DFT results

PbB₂O₃F₂ in P31m / optB86b-vdW (remark: doubtful) / hole mass (harmonic mean over directions) 1.771 m_e
K2RbBiF6 in R3, +1% biaxial strain in the (11-20) plane / GGA-PBEsol / lowest optical phonon at the zone centre (negative if imaginary) 76.78 cm⁻¹ / mean electronic relative permittivity 2.183 / long-wavelength refractive index (mean over directions) 1.478
CsCd₂BO₃BrCl in R3 / r²SCAN / formation energy -1.8 eV/atom
Ta4Nb3 in P6/mmm / RPA@r²SCAN / formation energy 0.2 eV/atom
Zr₂PtSi₂ in Immm / r²SCAN / density of states within about 0.2 eV of the Fermi level 0.509 states/eV per atom / Drude plasma energy (mean over directions) 4.280 eV / resistivity times mean free path, ρλ (mean over directions) 13.80 10⁻¹⁶ Ω m²
MgNiO₂ in Pmmm, -4.5% uniaxial strain along [001], other dimensions held / PET-OMat-S (machine-learned potential) / highest zone-centre vibration of the computed cell 610.2 cm⁻¹ / energy relative to the unstrained cell 20.08 meV/atom / uniaxial stress, positive in tension -16.73 GPa
Li₂TiN₂ in P3̄m1 / vdW-DF2 / volume 9 Å³/atom
KAgO in P4/nmm / TASK / electron effective mass 0.53 m_e